DFT results

ordered InAs<sub>0.5</sub>Sb<sub>0.5</sub> in P3m1, (11-20) slab, d<sub>slab</sub> = 8.9 Å; RPBE; electron affinity: 3.8 eV
tetragonal scheelite bismuth vanadate, (0 0 1) slab, d<sub>slab</sub> = 11.6 Å; LDA+U; electron affinity: 5.0 eV
6H-zinc sulfide in P6<sub>3</sub>mc, (10-10) slab, d<sub>slab</sub> = 4.4 Å; r2SCAN+D3(BJ)-ATM; electron affinity: 4.1 eV [observed: ZnS (phase not stated): electron affinity 4 eV]
Sn2Pt2S7Se in Cm, sheet, 2 layers; PBE+D3(BJ) (remark: doubtful); electron affinity: 5.0 eV
InGaP2 in P3m1, (11-20) surface, 6.0 Å film; PBEsol+D3; electron affinity: 4.5 eV
ordered Rb<sub>0.5</sub>K<sub>0.5</sub>Cl in R-3m, (11-20) slab, d<sub>slab</sub> = 6.8 Å; DFT-PBE; electron affinity: 1.5 eV
scheelite-type NaO<sub>4</sub>I in I4<sub>1</sub>/a, (0 0 1) slab, d<sub>slab</sub> = 8.5 Å; DFT-r2SCAN; electron affinity: 5.7 eV
SbInSe<sub>2</sub>Te, two-dimensional structure; DFT (LDA) (remark: doubtful); electron affinity: 4.4 eV
KNa<sub>2</sub>Cl<sub>3</sub> in Immm, (0 1 0) slab, d<sub>slab</sub> = 11.8 Å; PBE+D3; electron affinity: 1.4 eV
lonsdaleite (carbon), (10-11) slab, slab thickness 4.8 Å, H-passivated; HSE06@PBE; electron affinity: 0.7 eV
La<sub>4</sub>N<sub>2</sub>S<sub>3</sub> in Pnnm, (1 0 0) slab, d<sub>slab</sub> = 10.2 Å; r2SCAN+D3(BJ); electron affinity: 3.2 eV
yttrium orthoaluminate, (11-20)-oriented film, approx. thickness 11 Å, S instead of the outermost O; HSE06@PBE; electron affinity: 3.7 eV
arsenic triselenide in C2/m, two-dimensional structure, number of layers: 1; r2SCAN+D3(BJ); electron affinity: 4.3 eV
BC8 tin, (1 1 0) slab, slab thickness 5.6 Å, H-passivated; DFT-PBEsol; electron affinity: 3.8 eV
Ga2Al3P2As3 in Imm2, (100) surface, 8.0 Å film; PBE+D3(BJ); electron affinity: 4.1 eV
ordered CuIn<sub>0.5</sub>Al<sub>0.5</sub>O<sub>2</sub> in C2/m, (0 1 0) slab, d<sub>slab</sub> = 7.7 Å; DFT-PBE; electron affinity: 4.4 eV
CdAs in Pbca, (010) surface, 7.8 Å film; HSE06@PBE; electron affinity: 3.7 eV
GeSiO4 in Pmn21, (100) surface, 4.2 Å film; DFT-PBE; electron affinity: 6.6 eV
ordered Mg<sub>0.5</sub>Zn<sub>0.5</sub>Te in R3m, (11-20) slab, d<sub>slab</sub> = 8.8 Å; PW91; electron affinity: 3.4 eV
θ-alumina in C2/m, (1 0 0) slab, d<sub>slab</sub> = 11.6 Å; revPBE; electron affinity: 2.4 eV [observed: Al2O3 (phase not stated): electron affinity 1.92 eV]
wurtzite aluminum phosphide, (10-10) slab, d<sub>slab</sub> = 16.7 Å; PBE+D3; electron affinity: 3.9 eV
Bi<sub>3</sub>SbSe<sub>2</sub>Te<sub>4</sub> in Pm, two-dimensional structure, number of layers: 1; DFT (LDA) (remark: doubtful); electron affinity: 4.7 eV
Pb<sub>7</sub>S<sub>6</sub>Se in C2/m, (1 0 0) slab, d<sub>slab</sub> = 8.6 Å; HSE06@PBE; electron affinity: 3.8 eV
CsCl-type thallium iodide, (1 1 0) slab, d<sub>slab</sub> = 8.9 Å; DFT (LDA); electron affinity: 4.1 eV [observed: TlI (Cmcm): electron affinity 3 eV]